| compound | system | method | net spin on the atom (in its Voronoi cell) [electrons] |
|---|---|---|---|
| monoclinic HfO2 | C–Mg complex (C(O)–Mg(Hf)), charge +1, spin 1/2, on the O site with 3 Hf at a mean 2.08 Å, about C1 symmetry, nucleus: Hf with 6 O at 2.03 to 2.23 Å and 1 C at 2.40 Å, 2.4 Å from the atom with the most spin | DD-PBE0 on HSE06 geometries | 0.044 |
| 4H-SiC | Sc replacing Si, 4H polytype, charge 0, spin 1/2, on the quasi-cubic site of Si, about Cs symmetry, nucleus: Si with 4 C at 1.86 to 1.89 Å, 4.5 Å from the atom with the most spin, mean of 2 alike | PBEsol on HSE06 geometries | 0.009 |